CH3CH(CH)NC(CH3)NCH(CH2)CH3(ads) → CH3CH(CH)NC(CH3)NCH(CH)CH3(ads) + H(ads) on the Co(0001) surface
functional: harmonic transition-state theory on optB88-vdW//rev-vdW-DF2
remark: the same calculation in rev-vdW-DF2 missed its lab check on barriers
log10 of the forward rate constant in s⁻¹ at 200 °C: 8.9
log10 of the forward rate constant in s⁻¹ at 300 °C: 9.7
log10 of the forward rate constant in s⁻¹ at 400 °C: 10.3
log10(k_rev/s⁻¹) at 300 °C, per site at unit coverages: 6.9